Simulation summary

MACE-MPA-0 (machine-learned potential) run on La2YScO6 (space group P3m1) finished: average volume per atom = 14.5 Å^3/atom
AM05 run on MgZnO2 (space group P-4m2), P = 4 GPa finished: average volume per atom = 11.5 Å^3/atom
DFT (PBEsol) run on YTeI, 2D sheet, cell parameters taken from BiTeI (remark: doubtful) finished: E_vac − E_VBM = 6.25 eV
GW (G0W0@PBEsol) run on FeSi-type OsSi (space group P213) finished: calculated Eg^dir = 0.888 eV; vs measured: band gap = 0.34 eV (direct)
DFT-LDA run on Cs2TeSe2 (space group Cmc2_1) finished: electron effective mass m* = 0.54 m0
DFT-LDA run on cubic SrSnO3 (space group Pm-3m) finished: formation energy from the elements = -2.57 eV per atom
DFT (PBE) run on Ti2PtPdSi4 (space group Pm), +1% strain applied along the [010] axis finished: average volume per atom = 15.0 Å^3/atom
vdW-DF-cx run on CdMgS2 (space group Cm) finished: calculated Eg^dir = 2.132 eV
DFT (PBEsol) run on Co3IrSi4 (space group R3) finished: B0 = 247 GPa
DFT-LDA run on CdSn3O4, 2D sheet, uniaxial strain εyy = -2%, y in-plane and ⊥ shortest lattice vector finished: elastic strain energy = 3.234 meV/atom, in-plane uniaxial stress (+ tensile, − compressive) = -1.365 N/m
DFT (PBE) run on WS3 (space group P4/ncc) finished: D_calc = 4.220 g/cm^3, mean nearest-neighbor separation = 2.227 angstrom, length of lattice vector a = 5.849 angstrom, shortest interatomic distance involving W = 2.122 angstrom
DFT (PBE) run on hexagonal WO3 (space group P6/mmm) finished: formation energy from the elements = -2.11 eV per atom; vs measured: WO3 (P21/c): formation enthalpy = -201.45 kcal/mol (298 K, yellow form)
r2SCAN meta-GGA run on ZrMoCS (space group P-6m2), 100% unlike-species pairs, P-6m2 ordering finished: calculated electronic band gap = 0.00 eV
DFT (PBEsol) run on CoAg (space group Pm-3m) finished: formation energy from the elements = 0.55 eV per atom
DFT (PBEsol) run on CdZn3Te4 (space group Cm) finished: length of lattice vector a = 14.48 angstrom, b = 4.358 angstrom, c lattice constant = 7.571 angstrom, D_calc = 5.778 g/cm^3, mean nearest-neighbor separation = 2.645 angstrom, conventional-cell β = 99.92 °
DFT (PBE) run on Cu2InGaO4 (space group P-3m1), +1% biaxial strain in the (10-10) plane finished: elastic strain energy = 2.032 meV/atom, average in-plane stress (σxx + σyy)/2 (tensile > 0) = 2.674 GPa